Pt1 Ta1 Zn2 (space group P4mm), substitutional W impurity at the Ta site, 1 in 8 | rev-vdW-DF2 | density of states within about 0.4 eV of the Fermi level: 0.338 states/eV per atom
Ce1 Sb1 Te1 (space group P4/nmm), (1 0 0) slab, 8.6 Å film | PBEsol+SOC | surface energy: 0.88 J/m²
C7 Hf5 Ta2 (space group P1̄), neutral Hf antisite on the Ta site, 28-atom cell | HSE | density of states within about 0.4 eV of the Fermi level: 0.140 states/eV per atom
Nb8 Sn1 (space group I4/mmm), (1 1 0) slab, 13.9 Å film | MS-B86bl (remark: doubtful: it includes the strain energy of another functional's geometry) | surface energy: 2.58 J/m²